At the DFT (r2SCAN) level, Ag2CO3 (P21/m) (at 7.5 GPa) shows a calculated min. direct gap of 1.645 eV.
According to optB88-vdW, Nb<sub>2</sub>IrPt<sub>5</sub> (I4/mmm) (ε_[100] = -3%, uniaxial) has a calculated VBM–CBM gap of 0.0 eV.
At the DFT-PBEsol level, CaMg2Ni2 (I4/mmm) shows an intrinsic resistivity at 300 K of 11 μΩ cm.
At the DFT-PBEsol level, PbMg<sub>2</sub>S<sub>2</sub>Se (Cmc2<sub>1</sub>) shows a direction-averaged hole mass m<sub>h</sub> (harmonic mean) of 0.894 m_0.